{"compound": "Nb₂Te", "space_group": "No. 129", "method": "r2SCAN+SOC", "density of states within about 0.4 eV of the Fermi energy [states/eV per atom]": 0.621}
{"compound": "ordered Ta₀.₅Nb₀.₅WCo₆", "space_group": "No. 156", "system": "neutral Ta-on-Co antisite (next to 8 Co, 1 Nb and 3 W), supercell size: 48 atoms", "method": "PBEsol", "density of states within about 0.4 eV of the Fermi energy [states/eV per atom]": 0.906, "spin polarisation in the vicinity of the Fermi level [%]": -1.55, "total magnetization of the cell [Bohr magnetons]": 3.057, "maximum atom-resolved spin moment [Bohr magnetons]": 0.275}
{"compound": "AlC₂V₃", "space_group": "No. 194", "system": "B atom occupying a C lattice site, 1 out of 16", "method": "HSE06", "density of states within about 0.4 eV of the Fermi energy [states/eV per atom]": 0.345}
{"compound": "Al₄ScTa", "space_group": "No. 216", "system": "neutral Sc-on-Al antisite, supercell size: 24 atoms", "method": "PBEsol", "density of states within about 0.4 eV of the Fermi energy [states/eV per atom]": 0.455}
{"compound": "Al₃Cu₂", "space_group": "No. 164", "system": "Ga atom occupying a Cu lattice site, 1 out of 12", "method": "r2SCAN", "density of states within about 0.4 eV of the Fermi energy [states/eV per atom]": 0.264}
{"compound": "Ge₄InLa₂Pt₃", "space_group": "No. 115", "method": "SG4", "density of states within about 0.4 eV of the Fermi energy [states/eV per atom]": 0.340}
{"compound": "Bi₂Hf₆Si", "space_group": "No. 157", "system": "neutral missing Hf atom (11-fold site), supercell size: 27 atoms", "method": "OFR2", "density of states within about 0.4 eV of the Fermi energy [states/eV per atom]": 0.447}
{"compound": "AlB₂", "space_group": "No. 191", "method": "HSE06", "density of states within about 0.4 eV of the Fermi energy [states/eV per atom]": 0.111}
{"compound": "Mn8Os2SiGe", "space_group": "C2/m", "method": "PBEsol", "remark": "doubtful: it relaxed to a cell whose proportions differ from the given one's by over 8%", "density of states within about 0.4 eV of the Fermi energy [states/eV per atom]": 1.145, "spin polarisation in the vicinity of the Fermi level [%]": -0.90, "arithmetic mean of the Voigt and Reuss shear moduli [GPa]": 79.68, "Young's modulus E in the Hill approximation [GPa]": 210.6, "highest Γ-point phonon frequency of the simulation cell [cm⁻¹]": 337.2, "maximum atom-resolved spin moment [Bohr magnetons]": 1.779}
{"compound": "HfO₉Sr₃V₂", "space_group": "No. 164", "system": "neutral missing Sr atom (site 1 of 2), supercell size: 30 atoms", "method": "r2SCAN", "density of states within about 0.4 eV of the Fermi energy [states/eV per atom]": 0.184, "spin polarisation in the vicinity of the Fermi level [%]": 85.64, "total magnetization of the cell [Bohr magnetons]": 2, "maximum atom-resolved spin moment [Bohr magnetons]": 0.602}
{"compound": "GeV₇", "space_group": "No. 200", "system": "Sn atom occupying a Ge lattice site, 1 out of 4", "method": "HSE06", "density of states within about 0.4 eV of the Fermi energy [states/eV per atom]": 0.684}
{"compound": "CoMo₃V₄", "space_group": "No. 123", "system": "Nb atom occupying a Mo lattice site (8-fold site), 1 out of 12", "method": "r2SCAN", "density of states within about 0.4 eV of the Fermi energy [states/eV per atom]": 0.833, "spin polarisation in the vicinity of the Fermi level [%]": 19.81, "total magnetization of the cell [Bohr magnetons]": 5.387, "maximum atom-resolved spin moment [Bohr magnetons]": 1.517}
{"compound": "AuCaSrZn₃", "space_group": "No. 8", "method": "vdW-DF3-opt1", "density of states within about 0.4 eV of the Fermi energy [states/eV per atom]": 0.587}
{"compound": "PdTlYb", "space_group": "No. 157", "system": "Zn atom occupying a Tl lattice site, 1 out of 9", "method": "HISS", "remark": "doubtful", "density of states within about 0.4 eV of the Fermi energy [states/eV per atom]": 0.366}
{"compound": "Co₅Ta₃Ti₃W", "space_group": "No. 44", "method": "TASK", "density of states within about 0.4 eV of the Fermi energy [states/eV per atom]": 0.610, "spin polarisation in the vicinity of the Fermi level [%]": 62.98, "maximum atom-resolved spin moment [Bohr magnetons]": 1.484}
{"compound": "Cu₂RhZn₅", "space_group": "No. 12", "method": "BEEF-vdW", "density of states within about 0.4 eV of the Fermi energy [states/eV per atom]": 0.282}
{"compound": "ordered Ta₀.₅Nb₂.₅Te₄", "space_group": "No. 6", "method": "OFR2", "density of states within about 0.4 eV of the Fermi energy [states/eV per atom]": 0.451}
{"compound": "fluorite-type CoSi₂", "space_group": "No. 225", "system": "Mg atom occupying a Si lattice site, 1 out of 16", "method": "HSE06", "density of states within about 0.4 eV of the Fermi energy [states/eV per atom]": 0.299}
{"compound": "BaPdGa", "space_group": "P63/mmc", "method": "r2SCAN-L", "density of states within about 0.4 eV of the Fermi energy [states/eV per atom]": 0.820}
{"compound": "CHf₃N₃Zr₃", "space_group": "No. 1", "system": "Ti atom occupying a Zr lattice site (next to 2 C and 4 N), 1 out of 9", "method": "r2SCAN", "density of states within about 0.4 eV of the Fermi energy [states/eV per atom]": 0.528}
{"compound": "InPt₂SrZn", "space_group": "No. 119", "system": "Cd atom occupying a Zn lattice site, 1 out of 5", "method": "WC", "density of states within about 0.4 eV of the Fermi energy [states/eV per atom]": 0.431}
{"compound": "AgPt₉Y₂", "space_group": "No. 123", "system": "neutral Ag-on-Pt antisite (site 4 of 4), supercell size: 24 atoms", "method": "HSE12s", "density of states within about 0.4 eV of the Fermi energy [states/eV per atom]": 0.568}
{"compound": "GeNSr₂Zn", "space_group": "No. 2", "system": "neutral missing Ge atom, supercell size: 30 atoms", "method": "PBEsol", "density of states within about 0.4 eV of the Fermi energy [states/eV per atom]": 0.250}
{"compound": "Fe6Al2B", "space_group": "P-62m", "method": "MS-B86bl", "density of states within about 0.4 eV of the Fermi energy [states/eV per atom]": 0.577, "spin polarisation in the vicinity of the Fermi level [%]": -39.23, "maximum atom-resolved spin moment [Bohr magnetons]": 2.386}